DFT results

Crystal & Space group & Case & Theory & Remark & Result \\
\hline
L12 NbRh$_{3}$ & - & Al$_\text{Rh}$, x_Al = 4.17% & DFT-HSE06 & - & density of states within about 0.4 eV of the Fermi energy 0.395 states/eV per atom \\
AgCuO2 & P63/mmc & Zn substituting for Cu, 1 in 8 & DFT-r2SCAN & - & unit-cell parameter a 2.973 Å; lattice parameter c 12.28 Å; mean distance between the dopant and its 6 nearest neighbours 2.037 Å; change in cell volume per atom 0.463 % \\
Mg$_{4}$PdBi & - & (001)-oriented film, ~10 Å thick, indexed on the ordered crystal's axes, outermost Mg replaced by Zn & HISS+SOC & - & electron work function 3.8 eV \\
Y$_{2}$Sc$_{3}$ & I4/mmm, #139 & - & PET-OMAD-S (machine-learned potential) & - & wavenumber of the lowest-lying optical phonon at the Brillouin zone centre (negative if imaginary) 80.48 cm^-1 \\
YAgS$_{2}$ & C2/m, #12 & (100) facet, d$_{slab}$ = 13.0 Å & r2SCAN+D3(BJ)-ATM+SOC & doubtful: it includes the strain energy of another functional's geometry & specific surface energy 0.5 J/m² \\
Sr3Ca4Zn & P4/mmm & - & DFT-r2SCAN & - & unit-cell parameter a 3.937 Å; lattice parameter c 21.98 Å \\
CaRu$_{2}$BGe$_{2}$ & P4/mmm, #123 & Cu$_\text{Ru}$, 1 out of 8 & DFT-r2SCAN & - & unit-cell parameter a 4.145 Å; lattice parameter c 5.508 Å; mean distance between the dopant and its 2 nearest neighbours 2.046 Å; change in cell volume per atom -0.107 % \\
Ti$_{2}$SnS$_{2}$SeTe$_{3}$ & P1, #1 & - & rev-vdW-DF2 & - & average volume per atom 26 A^3/atom \\
HfTi$_{2}$Ga$_{2}$ & P4/mbm, #127 & (100) facet, d$_{slab}$ = 3.6 Å & DFT-PBEsol & - & density of states within about 0.2 eV of the Fermi energy 1.355 states/eV per atom \\
LiSr$_{2}$RuO$_{6}$ & P2$_{1}$/c, #14 & K$_\text{Sr}$, 1 out of 8 & r2SCAN+D3(BJ) & - & density of states within about 0.4 eV of the Fermi energy 0.352 states/eV per atom; electron spin polarization in an energy window around E$_{F}$ 56.76 %; total spin magnetic moment of the cell 2.878 μ_B; largest atomic spin magnetic moment 0.454 μ_B \\
GaAl3As4 & R3m & neutral Al vacancy (site 2 of 6), 48-atom cell, from the pure elements & DFT-HSE06 & doubtful: it includes the strain energy of another functional's geometry & formation energy 5.0 eV \\
MoOCl$_{4}$ & I4, #79 & P$_\text{O}$, 1 out of 4 & r2SCAN+D3(BJ) & - & unit-cell parameter a 8.004 Å; lattice parameter c 4.588 Å; average distance from the impurity site to its closest neighbour 2.142 Å; change in cell volume per atom 4.958 % \\